Compound, Case, Theory, Remark, Reaction energy (electronic) [eV], "ΔG_rxn (200 °C, each gas at 1 bar) [eV]", "ΔG_rxn (300 °C, each gas at 1 bar) [eV]", "ΔG_rxn (400 °C, each gas at 1 bar) [eV]"
reaction Ru(acac)2(CO)2(g) + 2 O3(g) → Ru(s) + 12 CO(g) + 7 H2(g), acac: acetylacetonate, r²SCAN+rVV10//rev-vdW-DF2, "this method missed its lab check, putting depositions too far uphill", 2.13, -10.95, -13.25, -15.55
reaction Co(acac)3(g) + 9/2 SiH2I2(g) → CoSi2(s) + 5/2 SiI2(g) + 9/2 C2H2(g) + 6 CO(g) + 21/2 H2(g) + 4 I(g), acac: acetylacetonate, RPBE//rev-vdW-DF2, "this method missed its lab check, putting depositions too far uphill", 25.91, 9.07, 6.06, 3.03
reaction MoO2I2(g) + 3/8 (CH3)2NNH2(g) → Mo(s) + 3/4 CO2(g) + 3/8 N2(g) + 1/2 H2O(g) + 2 HI(g), -, RPBE//rev-vdW-DF2, "this method missed its lab check, putting depositions too far uphill", 1.48, -0.18, -0.47, -0.76
the reaction TiCpCl3(g) + 3 AlH3(N(CH3)3)(g) → TiAl(s) + AlCp(g) + AlCl3(g) + 3 N(CH3)3(g) + 9/2 H2(g), -, r²SCAN+rVV10//rev-vdW-DF2, "this method missed its lab check, putting depositions too far uphill", 2.23, -1.28, -1.95, -2.63
reaction 2 IrSi(s) + Si2Cl6(g) → 1/2 Ir4Si5(s) + 3/2 SiCl4(g), -, RPBE//rev-vdW-DF2, not checked against measurements, -0.38, -0.59, -0.63, -0.67
reaction RhF6(g) + 3 chd(g) → Rh(s) + 3 C6H6(g) + 6 HF(g), "chd: 1,3-cyclohexadiene", RPBE//rev-vdW-DF2, "this method missed its lab check, putting depositions too far uphill", -8.14, -11.55, -12.21, -12.88
reaction 3 MoBr4(g) + SiCl4(g) + 8 H2(g) → Mo3Si(s) + 12 HBr(g) + 4 HCl(g), -, r²SCAN+rVV10//rev-vdW-DF2, "this method missed its lab check, putting depositions too far uphill", 5.45, 2.73, 2.18, 1.66
reaction 2 WOF4(g) + 3 SiHCl3(g) + 3 H2(g) → W(s) + WO2F2(g) + 3 SiF2(g) + 9 HCl(g), -, RPBE//rev-vdW-DF2, "this method missed its lab check, putting depositions too far uphill", 6.90, 2.94, 2.16, 1.38